Calculated properties

Task: estimate the r2SCAN + T-matrix and Boltzmann transport result for a Mg dopant on a Si site (Mg_{Si}) in zinc-blende GeSi [F-43m] (neutral defect with 2 unpaired electrons, host modeled as ordered) (remark: this method missed its lab check; leaves out scattering by the defect's spin or reorientation; the change in the bonds probably reaches beyond the atoms calculated; rough, as its electronic state depends on the k-points; the real, disordered material conducts heat much less well; sensitive to a small gap between the defect's levels).
Answer: defect density required to reduce the lattice thermal conductivity by 10% at 300 K 2e+18 per cm³ and defect density required to reduce the lattice thermal conductivity by 50% at 300 K 3.4e+19 per cm³

Task: estimate the HSE06 (partly with r2SCAN force constants) + T-matrix and Boltzmann transport result for a Mn dopant on an In site (Mn_{In}) in bixbyite indium oxide [Ia-3] (C2-symmetric In site, charge +2, 2 unpaired electrons, free-carrier scattering excluded) (remark: the same calculation in r2SCAN missed its lab check on dopants that give free carriers; the defect's scattering is probably a little low; leaves out scattering by the defect's spin or reorientation).
Answer: defect density required to reduce the lattice thermal conductivity by 10% at 300 K 3.9e+19 per cm³ and defect density required to reduce the lattice thermal conductivity by 50% at 300 K 8e+20 per cm³

Q: What does HSE06 (partly with r2SCAN force constants) + T-matrix and Boltzmann transport give for a La dopant on a B site (La_{B}) in c-boron phosphide (net charge +1 e, 1 unpaired e⁻, La relaxed away from the ideal site, free-carrier scattering not included) (remark: the same calculation in r2SCAN missed its lab check on dopants that give free carriers; leaves out scattering by the defect's spin or reorientation; rough, as its electronic state depends on the k-points)?
A: The defect density required to reduce the lattice thermal conductivity by 10% at 300 K is 8.2e+17 per cm³ and the defect density required to reduce the lattice thermal conductivity by 50% at 300 K is 1.3e+19 per cm³.

Q: What does HSE06 (partly with r2SCAN force constants) + T-matrix and Boltzmann transport give for a Rh dopant on a Ga site (Rh_{Ga}) in monoclinic gallium oxide (octahedral Ga site, neutral charge state, directionally averaged) (remark: the same calculation in r2SCAN missed its lab check)?
A: The defect density required to reduce the lattice thermal conductivity by 10% at 300 K is 4e+20 per cm³.